Simulation summary

LDA gives MgAg2 (space group No. 71) (-0.75% uniaxial strain along [001]) a lowest zone-centre optic mode frequency (negative when imaginary) of 110.9 1/cm.
GGA-PBEsol gives AgO (space group No. 131) (+0.75% biaxial strain in the (001) plane) a lowest zone-centre optic mode frequency (negative when imaginary) of 120.0 1/cm.
MACE-MPA-0 (machine-learned potential) predicts that Nowotny–Juza LiZnN has a lowest zone-centre optic mode frequency (negative when imaginary) of 329.1 1/cm.
PET-OMat-S (machine-learned potential) gives AgZn5AlSn (space group No. 160) a lowest zone-centre optic mode frequency (negative when imaginary) of 37.85 1/cm.
PBE+D3 gives ZnGeN2 (space group No. 160) a lowest zone-centre optic mode frequency (negative when imaginary) of 114.5 1/cm.
r2SCAN+D3(BJ) gives YRh3C (space group No. 221) (+3% uniaxial strain along [111], other dimensions held) a lowest zone-centre optic mode frequency (negative when imaginary) of 86.63 1/cm.
GGA-PBEsol gives SiCO4 (space group No. 4) a lowest zone-centre optic mode frequency (negative when imaginary) of 130.8 1/cm and a relative permittivity ε_r (electronic contribution, averaged over directions) of 2.890.
LDA gives Al6PAs5 (space group No. 156) a lowest zone-centre optic mode frequency (negative when imaginary) of 46.43 1/cm.